DFT results

DFT-PBEsol gives Be3MgS2Se2 (R3m, #160) a conduction-band effective mass of 0.38 m_e.
r2SCAN+rVV10 gives ordered Cd0.5Hg0.25Zn0.25S (P3m1, #156) a conduction-band effective mass of 0.13 m_e.